CuCo (Pmma) by PBEsol → K_0 196 GPa
TiNi3 (I4/mmm) by revTPSS (remark: doubtful: it includes the strain energy of another functional's geometry) → heat of formation -0.43 eV/atom; vs experimental value: TiNi3 (D024, P63/mmc): formation enthalpy = -140 kJ/mol
PtMn (P4/mmm) by AM05 (remark: doubtful: the run may have ended in a false, metastable or unconverged electronic or spin state) → electronic DOS in a window of about ±0.4 eV centered on the Fermi energy 0.636 states/eV per atom
Hf3Pt2FeAl3 (P-62m) by optB88-vdW (remark: doubtful) → electronic DOS in a window of about ±0.2 eV centered on the Fermi energy 0.519 states/eV per atom
ordered Ba0.5Ca1.5Rh3Cu (R3m) by MACE-MPA-0 (machine-learned potential) → lowest zone-center optical phonon frequency (negative if imaginary) 64.46 cm^-1
Cu2TiSeTe2 (Cmc2_1), -1.5% axial strain along [010] at fixed cross-section by BEEF-vdW (remark: doubtful: the cells may be in different spin or electronic states, so their differences needn't come from the stated change) → strain energy per atom 2.637 meV/atom, axial stress under uniaxial loading (tensile positive) -0.669 GPa
HfMnCoPt (Pmmm), -1% biaxial strain parallel to (001) by r2SCAN → electronic DOS in a window of about ±0.2 eV centered on the Fermi energy 0.401 states/eV per atom, average band velocity magnitude at E_F 4.499 10⁵ m/s, spin polarisation near the Fermi level -71.35 %, maximum local spin moment 3.615 μ_B
MoNi3 (Pmmn), +2.4% biaxial strain in (010), no Poisson relaxation by HSE06 → computed energy band gap 0.00 eV
PtAg (R-3m), +0.5% biaxial strain parallel to (0001) by r2SCAN → V/N 16.1 A^3/atom
In2AlSe4 (I-4) by r2SCAN → computed energy band gap 0.00 eV
n = 3 Ruddlesden–Popper Sr4Ti3O10, pressure: 6 GPa by PBEsol → electron effective mass m* 0.57 m_e
NpSO5, 2D sheet, biaxial in-plane strain ε = +1.2% by SevenNet-0+D3(BJ) (machine-learned potential) → strain energy per atom 0.744 meV/atom, average in-plane stress (tensile positive) 0.306 N/m
Ta2Ti2S6TeSe (Cm) by PET-OMAD-S (machine-learned potential) → K_0 30 GPa
MoSe2 (C2/m), +2.25% biaxial strain in the (100) plane, other dimensions held by rVV10 → strain energy per atom 12.94 meV/atom, mean in-plane stress (negative in compression) 4.089 GPa
ordered Ti0.5Zr0.5S1.75Se0.25 (P3m1), lattice parameters set to Hf2Zr2S7Se values by rev-vdW-DF2 → median of the energy distribution of optical transitions 2.212 eV
NbTa2SiC4 (P3m1) by r2SCAN → heat of formation -0.10 eV/atom
ordered Mg0.8Hg0.2Te (R-3m), pressure: 2 GPa by HSE06 → electronic DOS in a window of about ±0.2 eV centered on the Fermi energy 0.109 states/eV per atom
ZnGd3O (R-3m) by PBEsol → total magnetic moment per atom 0.00 μ_B/atom
ordered Cd0.4Zn0.6S0.8Te0.2 (R3m) by PBEsol → heat of formation -0.59 eV/atom
MnOsSi2 (P21) by r2SCAN → heat of formation -0.39 eV/atom
Mg6Si2NF (Fm-3m) by LDA → computed energy band gap 0.00 eV
Be3Mg3SeTe5 (P3m1) by HSEsol → electron effective mass m* 0.43 m_e
Ag3PSe4 (Pmn2_1), +3% biaxial strain in (001), no Poisson relaxation by PBEsol → strain energy per atom 14.01 meV/atom, mean in-plane stress (negative in compression) 3.028 GPa
SnO (tin(II) oxide) (Pmn2_1) by HSE06+D3(BJ) → electron effective mass m* 0.34 m_e
YZnAl (P6_3/mmc) by r2SCAN (remark: doubtful: the average over energy may be far from the value at the Fermi level itself, and can even change the other way) → electronic DOS in a window of about ±0.2 eV centered on the Fermi energy 0.508 states/eV per atom
MnNiGa4 (P4/mmm), lattice parameters set to MnNiSi4 values by SCAN → total magnetic moment per atom 0.36 μ_B/atom
ScInS2 (P63/mmc), +1% biaxial strain in the (10-10) plane, other dimensions held by HSE06 → nearest-neighbor distance averaged over all atoms 2.740 Å, minimum first-shell distance around In 3.179 Å, longest center-to-vertex distance in the In coordination polyhedron 3.197 Å
Cs2SnBrCl3I2 (Amm2) by PET-OMat-S (machine-learned potential) → heat of formation -1.43 eV/atom
VF3 (vanadium trifluoride) (Pm-3m), collinear uudd ordering by r2SCAN → total magnetic moment per atom 0.00 μ_B/atom
Sn2Te3 (R-3m) by LDA (VWN) → computed energy band gap 0.00 eV
WFe2Ni (P4/mmm) by PET-OMat-S (machine-learned potential) → Hill shear modulus 120.6 GPa, E_VRH 300.1 GPa, elastic constant C11 304.8 GPa, elastic constant C12 149.4 GPa, elastic constant C13 150.3 GPa, elastic constant C33 255.6 GPa
Hf2ZrN2 (R3m), at 10 GPa by LDA → V/N 12.9 A^3/atom